crystal, space group, case, functional, remark, result
Cd5Zn, P-6m2, on the lattice of Mg5Zn, HSE06, -, electronic DOS in a window of about ±0.2 eV centered on the Fermi energy 0.302 states/eV per atom
CsO₂F₂, "C2/m, No. 12", -, PBEsol, without LO-TO splitting, ω_max(Γ) 1594 1/cm